{"compound": "intermetallic LaIr(10-10) surface", "space_group": "P6₃/mmc, no. 194", "system": "3.8 Å film", "method": "TM", "remark": "doubtful: it includes the strain energy of another functional's geometry", "surface energy γ [J m⁻²]": 1.27}
{"compound": "Sr3LaFe4O12", "space_group": "Im-3m", "system": "neutral C interstitial, 40-atom cell", "method": "r2SCAN meta-GGA", "greatest distance moved by any host atom [Å]": 0.864}
{"compound": "Li₂H₆SO₃", "space_group": "Amm2, no. 38", "method": "SG4", "remark": "doubtful: it includes the strain energy of another functional's geometry", "enthalpy of mixing ΔH_mix from the C2/m end members LiH₃O₂ and LiH₃S₂ [meV/atom]": 7.359}
{"compound": "NbMnPd2", "space_group": "P4/mmm", "system": "Mo substituting for Nb, 1 in 8", "method": "DFT (PBEsol)", "remark": "doubtful", "average DOS within approximately ±0.4 eV of the Fermi level [states/eV per atom]": 0.529, "spin polarisation of the electronic states near the Fermi level [%]": -62.09, "total spin moment m_s of the cell [μ_B]": 13.92, "highest spin magnetic moment among all atomic sites [μ_B]": 2.650}
{"compound": "intermetallic Ag₃In₄Sn", "space_group": "P3m1, no. 156", "system": "lead on the indium site (next to 3 Ag and 9 In), 1 in 16", "method": "DFT (PBEsol)", "remark": "doubtful", "average DOS within approximately ±0.4 eV of the Fermi level [states/eV per atom]": 0.378}
{"compound": "intermetallic ScAgSn", "space_group": "P6₃mc, no. 186", "method": "DFT-LDA", "remark": "doubtful: it includes the strain energy of another functional's geometry", "formation energy from the elements [eV per atom]": -0.54}
{"compound": "Hf2Mn3Ge4", "space_group": "Fmmm", "method": "DFT-LDA", "average DOS within approximately ±0.4 eV of the Fermi level [states/eV per atom]": 0.561, "spin polarisation of the electronic states near the Fermi level [%]": 13.87, "highest spin magnetic moment among all atomic sites [μ_B]": 1.825}
{"compound": "alpha-cristobalite SiO2", "space_group": "P41212", "system": "Fe substituting for Si, 12.5% Fe", "method": "DFT (PBEsol)", "total spin moment m_s of the cell [μ_B]": 4, "highest spin magnetic moment among all atomic sites [μ_B]": 2.856}
{"compound": "TaNb2Mo3", "space_group": "Amm2", "system": "(010) surface, 9.6 Å film", "method": "DFT (PBEsol)", "surface energy γ [J m⁻²]": 3.40}
{"compound": "ordered Ge₀.₅Si₂.₅C", "space_group": "P3m1, no. 156", "system": "sulfur on the carbon site (next to 4 Si), 1 in 8", "method": "LAK", "remark": "doubtful: it includes the strain energy of another functional's geometry", "ΔE_sub [eV]": -1.07}
{"compound": "MgCdZn2S4", "space_group": "I-42m", "system": "O substituting for S, 1 in 20", "method": "r2SCAN meta-GGA", "calculated largest eigenvalue gap in the neighborhood of the Fermi level [eV]": 2.329, "calculated energy separation between the highest filled and lowest empty states [eV]": 2.329}
{"compound": "tin oxide (SnO₂)", "space_group": "Pnma, no. 62", "system": "(001) surface plane, 5.6 Å film", "method": "vdW-DF2", "ionization potential (IP) [eV]": 8.00, "measured": "SnO2 (P42/mnm): ionisation energy 7.9 eV (valence band maximum relative to vacuum)"}
{"compound": "intermetallic SrMgCu₂Ga₂", "space_group": "C2/m, no. 12", "system": "indium on the magnesium site, 1 in 4", "method": "r2SCAN meta-GGA", "ΔE_sub [eV]": 0.52}
{"compound": "potassium tantalum lead oxide (K₃Ta₂PbO₉)", "space_group": "P-3m1, no. 164", "system": "neutral potassium vacancy (site 1 of 2), 30-atom cell, from the pure elements", "method": "r2SCAN meta-GGA", "defect formation enthalpy ΔH_f [eV]": 5.36}
{"compound": "ilmenite-type ZnGeO3", "space_group": "R-3", "system": "Pt substituting for Zn, 1 in 8", "method": "HSE06 hybrid DFT", "calculated largest eigenvalue gap in the neighborhood of the Fermi level [eV]": 2.058, "calculated energy separation between the highest filled and lowest empty states [eV]": 2.058, "total spin moment m_s of the cell [μ_B]": 2, "highest spin magnetic moment among all atomic sites [μ_B]": 1.343}
{"compound": "CoPSe", "space_group": "Pbca, no. 61", "method": "HSE06 hybrid DFT", "formation energy from the elements [eV per atom]": -0.50}
{"compound": "CdZn₂SSe₂", "space_group": "I-4m2, no. 119", "system": "bromine on the selenium site, 1 in 10", "method": "r2SCAN meta-GGA", "calculated largest eigenvalue gap in the neighborhood of the Fermi level [eV]": 1.514, "calculated energy separation between the highest filled and lowest empty states [eV]": 0.000}
{"compound": "zirconium indium nitride (Zr₂InN)", "system": "(11-20)-oriented film, about 10 Å thick (on the ordered crystal's own axes)", "method": "HSE06 hybrid DFT", "E_vac − E_F [eV]": 3.29}
{"compound": "intermetallic WPt₂Ni₂", "space_group": "C2/m, no. 12", "method": "DFT (PBEsol)", "formation energy from the elements [eV per atom]": -0.25}
{"compound": "cobalt arsenide (Co₂As)", "space_group": "P-62m, no. 189", "system": "phosphorus on the arsenic site (site 1 of 2), 1 in 9", "method": "mBEEF", "remark": "doubtful: it includes the strain energy of another functional's geometry", "ΔE_sub [eV]": -0.96}
{"compound": "ordered Mg₀.₅Zn₀.₅S₀.₅Se₀.₅", "space_group": "Cm, no. 8", "system": "copper on the zinc site (next to 1 S and 3 Se), 1 in 8", "method": "PBEsol+SOC", "remark": "doubtful: the moment doesn't fit the electron count, so bands are partly filled on this k-mesh", "total spin moment m_s of the cell [μ_B]": 0.709, "highest spin magnetic moment among all atomic sites [μ_B]": 0.223, "maximum absolute local orbital moment [μ_B]": 0.006}
{"compound": "intermetallic Ta₄Pt", "space_group": "I4/m, no. 87", "method": "DFT (PBEsol)", "average DOS within approximately ±0.2 eV of the Fermi level [states/eV per atom]": 0.737, "modulus of rigidity (Hill average) [GPa]": 82.63, "Young's modulus E in the Hill approximation [GPa]": 221.4, "c11 [GPa]": 336.1, "c12 [GPa]": 168.0, "c13 [GPa]": 188.5}
{"compound": "zirconium cobalt silicide (Zr₃CoSi₂)", "space_group": "Pnma, no. 62", "system": "(001) surface plane, 10.3 Å film", "method": "GAM", "remark": "doubtful: it includes the strain energy of another functional's geometry", "surface energy γ [J m⁻²]": 1.88}
{"compound": "La₄AsTe₇", "space_group": "P-4m2, no. 115", "system": "neutral hydrogen in an interstitial position, 24-atom cell", "method": "r2SCAN-L", "average DOS within approximately ±0.4 eV of the Fermi level [states/eV per atom]": 0.253}